formula  system  method  lowest zone-center optical phonon frequency (negative if imaginary) [cm^-1]
wurtzite CdO  +1.5% biaxial strain in the (10-10) plane  DFT-LDA  48.54